Computed values

Formula & Space group & Method & Remark & Calculated band gap [eV] \\
\hline
Ge3Si2C & I-4m2 & DFT-HSE06 & doubtful & 0.21 \\